DFT results

compound  space group  system  method  remark  lowest optical phonon at the zone centre (negative if imaginary) [cm⁻¹]
PbH3BrClF  Pnma  at 4 GPa  r2SCAN+D3(BJ)  -  26.82
RaCd$_{2}$P$_{2}$  No. 164  -  PET-MAD-S 1.6 (machine-learned potential)  -  53.40
CaCu$_{4}$In$_{2}$Sn  No. 166  -  r2SCAN  -  32.75
Mg$_{2}$In$_{6}$N  No. 225  -  PBEsol  -  27.06
C$_{16}$H$_{12}$N$_{2}$O$_{8}$PtS$_{4}$  No. 2  at 6 GPa  rVV10  -  75.44
PtIrNi$_{2}$Al$_{4}$  No. 38  -  MACE-MPA-0 (machine-learned potential)  -  78.61
TiNbN  P4/nmm  -  HSE06  -  129.9
InTlCl$_{6}$  No. 148  -  LDA  -  44.04
B2 WMo  No. 221  (001) in-plane biaxial strain of -1%  r2SCAN  -  191.9
BaPdSn2  Cmcm  -  PET-MAD-S 1.6 (machine-learned potential)  -  37.30
C$_{3}$H$_{9}$In  No. 86  at 1.5 GPa  HSE06+D3(BJ)  -  -119.9
TiZnCd2  P4/mmm  -  HSE06  -  84.87
Co$_{3}$PdPt$_{2}$  No. 38  -  PET-OMat-S (machine-learned potential)  -  64.82
ZrTa2Fe3  P4/mmm  -  HSE06  doubtful  -93.86
Y$_{4}$OTe$_{5}$  No. 12  -  r2SCAN  doubtful: it relaxed to a cell whose proportions differ from the given one's by over 8%  -51.81
Mo$_{3}$Ru$_{4}$Ti  No. 139  -  PBEsol  -  95.25
CH$_{6}$F$_{6}$N$_{3}$Sb  No. 166  -  rVV10  -  46.07
Ta$_{3}$MoCo$_{3}$Al  No. 187  -  PET-OMat-S (machine-learned potential)  -  41.41
Sc$_{3}$Cd$_{2}$In  No. 123  -  PBEsol  -  83.67
C$_{16}$H$_{22}$Br$_{6}$F$_{2}$Sb$_{2}$Sn  No. 2  -  rVV10  -  27.88
Mo6CoMn2Ni3  P4mm  -  PET-OMat-S (machine-learned potential)  -  44.82
CoNi$_{2}$Zn  No. 99  -  MACE-MPA-0 (machine-learned potential)  -  129.9
TaW$_{2}$Ti$_{4}$V$_{2}$  No. 12  -  MACE-MPA-0 (machine-learned potential)  -  93.61
KAl$_{6}$  No. 221  -  N12  -  18.15